Computed values

1. PdPtGe in P63mc: PET-OMat-S (machine-learned potential) bulk elastic modulus 151 GPa